At the DFT (r2SCAN) level, Hf8C3N4 (C2/m) shows a D(EF) with spin-orbit interaction of 0.18 per eV per atom and a SOC-corrected cohesive energy of 7.51 eV per atom.

According to DFT (r2SCAN), Sc4SnSbN2 (P-6m2) has a D(EF) with spin-orbit interaction of 0.52 per eV per atom.

According to DFT (r2SCAN), YPdPt (Cmcm) has a D(EF) with spin-orbit interaction of 0.30 per eV per atom.

At the DFT (r2SCAN) level, Y2TiIr4Ga3 (P-4m2) shows a D(EF) with spin-orbit interaction of 0.52 per eV per atom.